Simulation summary

Formula & Space group & Case & Functional & Minimum direct G0W0 band gap (r2SCAN starting point) [eV] & Smallest vertical gap minus band gap by single-shot GW on r2SCAN orbitals [eV] & experimental value \\
\hline
KInO₂ (potassium indium oxide) & R3̄m, #166 & start: r²SCAN & G0W0 from r2SCAN & 4.37 & 0.13 & - \\
AgAlTe₂ (silver aluminum telluride) & I4̄2d, #122 & start: r²SCAN & G0W0 from r2SCAN & 2.31 & 0.00 & band gap = 2.27 eV (chalcopyrite, 300 K) \\
MgSbF₅ & P2₁/c, #14 & start: r²SCAN & G0W0 from r2SCAN & 7.66 & 0.00 & - \\
Cs₂Ti₄O₉ (cesium titanium oxide) & C2/m, #12 & start: r²SCAN & G0W0 from r2SCAN & 5.30 & 0.00 & - \\